Simulation summary

At the GFN1-xTB (tight binding) level, trigonal ZnIn6GeN8 (P3m1) shows a mean atomic volume of 16 A^3/atom.

According to GFN1-xTB (tight binding), trigonal GaAl2P3 (P3m1) has a lowest ω_opt(Γ) (< 0 if imaginary) of 73.56 cm-1.

According to DFT (r2SCAN), tetragonal ordered W0.5Mo0.5O3 (P4cc) (biaxial ε∥ = -2.25%, (001) plane) has a lattice constant a of 5.081 angstrom, a length of lattice vector c of 8.149 angstrom, a density of 5.933 g/cm^3, a mean nearest-neighbour distance of 1.804 angstrom, a d_min(Mo–first shell) of 1.704 angstrom and a maximum distance from Mo to its first-shell neighbors of 1.884 angstrom.

At the rev-vdW-DF2 level, monoclinic Ca3SO6 (P21/m) shows a mean atomic volume of 13 A^3/atom.

At the DFT (PBEsol) level, CaCu5-type LaNi5 (biaxial ε∥ = -1.5%, (11-20) plane) shows a magnetic moment of 0.2 μB per atom.

According to DFT (PBEsol), klockmannite CuSe (P63/mmc) (-2% uniaxial strain along [0001]) has a lattice constant a of 3.980 angstrom, a length of lattice vector c of 16.86 angstrom, a density of 6.139 g/cm^3, a mean nearest-neighbour distance of 2.350 angstrom, a d_min(Cu–first shell) of 2.298 angstrom and a maximum distance from Cu to its first-shell neighbors of 2.414 angstrom. Measurements on unstrained CuSe (P63/mmc) find a density of 6 g/cm³. Measurements on unstrained CuSe (covellite type (B18), P63/mmc) find a = 3.94, c = 17.25 Å.

According to DFT (PBEsol), tetragonal CaIrO3 (I4/mcm) has a N(E) within ~0.2 eV of EF of 0.492 states/eV per atom.

At the DFT (PBE) level, phenacite-type Ge3N4 (remark: doubtful) shows an E_f of 0.0 eV/atom. As measured, Ge3N4 (phase not stated) has a formation enthalpy of -15.7 kcal/mol (298 K).

According to WC, trigonal MoSiC2 (P3m1) has a theoretical VBM–CBM gap of 0.0 eV.

At the AM05 level, tetragonal CdCu2 (I4/mmm) (at the lattice parameters of ScCu2) shows a N(E) within ~0.2 eV of EF of 0.305 states/eV per atom and a mean Fermi speed of 12.08 10⁵ m/s.

At the DFT (LDA) level, tetragonal ordered Ta0.5Nb0.5Ru3 (P4/mmm) ([100] axis strained uniaxially by +0.75%) shows a N(E) within ~0.2 eV of EF of 1.165 states/eV per atom.

According to rSCAN, hexagonal Ge3Hf3N8 (P-6) (remark: doubtful: it includes the strain energy of another functional's geometry) has an E_f of -0.8 eV/atom.